Calculated properties

HSE06 run on BaVRuO6 [P312, No. 149], (11-20) face, 10.2 Å slab (remark: not the ground state) finished: net magnetization = 0.1 μB/atom
HSE06 run on TlFeS2 [C2/m, No. 12], (100) face, 5.0 Å slab finished: net magnetization = 0.8 μB/atom
vdW-DF-cx run on LaCoBC [P4/nmm, No. 129], (100) face, 9.3 Å slab finished: net magnetization = 0.1 μB/atom
HSE06 run on FePt4Pd4 [I4/mmm] finished: net magnetization = 0.8 μB/atom
HSEsol run on BaSrCrO4 [P21/m] finished: net magnetization = 0.3 μB/atom
r2SCAN run on MnPt2Al4 [R-3m, No. 166] finished: net magnetization = 0.5 μB/atom